PBEsol gives a (101) slab of rutile-type WO2 (4.7 Å slab) a work function of 3.90 eV. In the lab, WO2 (P21/c) shows a work function of 4.95 eV.
HSE06 predicts that a phosphorus dopant on a sulfur site (5-fold site) in Mn2SnS4 in Cmmm, no. 65 (1 in every 16 substituted) (remark: doubtful) has a M_tot per cell of 0.250 μB and a maximum local spin moment of 4.460 μB.
r2SCAN gives Hf2Ru in I4/mmm, no. 139 an atomic volume of 18.4 Å³ per atom.
r2SCAN+D3(BJ) predicts that a neutral gallium vacancy defect (next to 1 In and 3 S) in In4Ga4S3Se5 in P3m1, no. 156 (48-atom supercell, referenced to the pure elements) has an energy of formation of 2.57 eV.
r2SCAN predicts that a bismuth dopant on a silicon site (next to 3 Ge, 2 Si and 5 W) in W4Ge3Si5 in Amm2, no. 38 (1 in every 15 substituted) has a density of electronic states g(E) within roughly 0.4 eV on either side of the Fermi level of 0.164 states/eV per atom.
r2SCAN gives Pt substituting for Ir (4-fold site) in Mg2TiIr5B2 in P4/mbm (1 in 20) (remark: doubtful) a substitution energy of 0.15 eV.
PBEsol predicts that a slab model of the (100) surface of RhPd4Ni4 (approximately 8 Å thick, indexed in the unit cell of the ordered structure) has a lattice parameter a of 3.658 Å, a length of lattice vector b of 7.932 Å, an average nearest-neighbor distance of 2.487 Å and a thickness between the outermost atoms of 6.660 Å.
MACE-MPA-0 (machine-learned potential) gives a neutral zinc-on-bismuth antisite in Sc6ZnBi2 in P-62m, no. 189 (27-atom supercell, referenced to the pure elements) an energy of formation of 1.20 eV.
HSE06 gives a neutral Sr vacancy in Sr2HFCl2 in P-4m2 (24-atom cell) (remark: doubtful) a maximum local spin moment of 0.840 μB.
r2SCAN gives Ir substituting for Ga in α-Ga2O3 in R-3c (1 in 16) a lattice parameter a of 5.005 Å, a c lattice constant of 13.47 Å, an average distance from the impurity site to the 6 nearest atoms of 2.056 Å and a lattice volume change on a per-atom basis of 1.028 %.
r2SCAN+rVV10 predicts that a neutral palladium vacancy defect (site 1 of 5) in MgMnPd14 in P4/mmm, no. 123 (32-atom supercell, referenced to the pure elements) has an energy of formation of 1.48 eV.
HSE06 gives a neutral selenium vacancy defect (next to 1 Ag, 1 Mn and 2 Sn) in AgMnSnSe4 in Imma, no. 74 (periodic cell with 28 atoms) a density of electronic states g(E) within roughly 0.4 eV on either side of the Fermi level of 0.218 states/eV per atom, an electron spin polarization in an energy window around EF of 56.74 %, a M_tot per cell of 14.25 μB and a maximum local spin moment of 4.202 μB.
PBEsol gives Mo3VS4Se4 in Imm2, no. 44 a density of electronic states g(E) within roughly 0.4 eV on either side of the Fermi level of 0.311 states/eV per atom.
r2SCAN+rVV10 predicts that a (010) slab of honeycomb layered Na3SbCo2O6 (13.6 Å slab) has a net spin moment of 0.50 μB per atom.
PET-OMat-S (machine-learned potential) gives a (110) slab of TaZn8 in I4/mmm, no. 139 (11.6 Å slab) a surface formation energy of 0.93 J/m².
r2SCAN+rVV10 predicts that the (110) surface of Ti4CoPd in P4/mmm (8.5 Å film) has a work function of 4.05 eV.
PBEsol predicts that a zinc dopant on a cadmium site (site 2 of 3) in Cd3PCl3 in Pm, no. 6 (1 in every 12 substituted) has a substitution energy of -0.17 eV.
LDA gives W2MoS4Te2 in Cm, no. 8 a hole effective mass mh* harmonically averaged over directions of 0.908 m_0.
PBEsol predicts that W4GeSi7 in P4mm, no. 99 has a density of electronic states g(E) within roughly 0.4 eV on either side of the Fermi level of 0.147 states/eV per atom.
PBEsol predicts that a nickel dopant on a molybdenum site (site 1 of 2) in β′-MoO3 (1 in every 8 substituted) has a M_tot per cell of 2 μB and a maximum local spin moment of 0.706 μB.
HSE06 predicts that a (10-10) slab of MgScGa in P63/mmc, no. 194 (4.1 Å slab) (remark: doubtful: it includes the strain energy of another functional's geometry) has a surface formation energy of 1.56 J/m².
HSE06 gives the (100) surface of MoPd2 in Cmcm (4.1 Å film) (remark: doubtful: it includes the strain energy of another functional's geometry) a surface formation energy of 2.31 J/m².
r2SCAN predicts that Co substituting for Ni in MgIrNiGa in F-43m (1 in 8) has a lattice parameter a of 5.983 Å, an average distance from the impurity site to the 8 nearest atoms of 2.580 Å and a lattice volume change on a per-atom basis of -0.261 %.
AM05 gives a (100) slab of Pt2Pd2Ni5 in C2/m, no. 12 (10.4 Å slab) a density of electronic states g(E) within roughly 0.2 eV on either side of the Fermi level of 1.754 states/eV per atom, an electron spin polarization in an energy window around EF of -70.04 % and a maximum local spin moment of 0.862 μB.
HSE06 predicts that a (001) slab of ZrPtPd2 in Cmcm, no. 63 (4.6 Å slab) has a work function of 4.80 eV.
r2SCAN predicts that a neutral niobium vacancy defect in ZrNbSi2As2 in P4mm, no. 99 (periodic cell with 24 atoms) has a density of electronic states g(E) within roughly 0.4 eV on either side of the Fermi level of 0.312 states/eV per atom.
LDA gives YNiGe2 in Cmcm, no. 63 a density of electronic states g(E) within roughly 0.2 eV on either side of the Fermi level of 0.412 states/eV per atom.
HSE06 predicts that the (100) surface of RhPt2B in Pmmn (6.9 Å film) has a work function of 4.89 eV.
r2SCAN gives a palladium dopant on an iridium site in VIrAl2 in Fm-3m, no. 225 (1 in every 8 substituted) a lattice parameter a of 6.077 Å, an average distance from the impurity site to the 8 nearest atoms of 2.672 Å and a lattice volume change on a per-atom basis of 0.296 %.
r2SCAN predicts that Pt5Cu in P4/mmm, no. 123 has an atomic volume of 14.7 Å³ per atom.
HSE06 predicts that a neutral Ca-on-Pt antisite (8-fold site) in Ca4Pt3Ag in R-3m (32-atom cell, from the pure elements) (remark: doubtful: it includes the strain energy of another functional's geometry) has an energy of formation of 2.57 eV.
HSE06 gives a neutral nitrogen vacancy defect (next to 4 In) in InAlN2 in R3m, no. 160 (periodic cell with 32 atoms) (remark: doubtful: the moment doesn't fit the electron count, so bands are partly filled on this k-mesh) a computed max. energy gap near EF of 1.569 eV, a computed HOMO-LUMO gap of 0.000 eV, a M_tot per cell of 0.750 μB and a maximum local spin moment of 0.036 μB. In experiments on Al0.5In0.5N (alloy, wurtzite, P63mc), the optical gap is 2.56 eV (film, sputtered on sapphire, degenerate n-type 10^20-10^21 cm-3, Burstein-Moss shifted).